DFT results

BaMgTe$_{2}$ in R$\bar{3}$m was studied in GGA-PBE, where its calculated E$_{g}$ (direct) equals 1.70 eV.
Rb2BeP2 in Cmc21 was studied in HSE, where its calculated E$_{g}$ (direct) equals 2.14 eV.
Within HSE, BaPa$_{2}$O$_{6}$ in Fm$\bar{3}$m is found to have a calculated E$_{g}$ (direct) of 4.91 eV.
OsO$_{3}$F$_{2}$ (osmium trioxide difluoride) in Ima2 was studied in HSE, where its calculated E$_{g}$ (direct) equals 3.75 eV.